With r²SCAN, we obtain for a symmetric W(110)/a-HfO2/W(110) capacitor structure (interface 2) (remark: one small model of the interface) an areal number density of W-Hf interface bonds (electrode to oxide) of 4.4 per nm², an average W-Hf bond length at the electrode/oxide interface, from electrode to oxide of 3.09 Å, an areal number density of W-O interface bonds (electrode to oxide) of 13.2 per nm² and an average W-O bond length at the electrode/oxide interface, from electrode to oxide of 2.23 Å.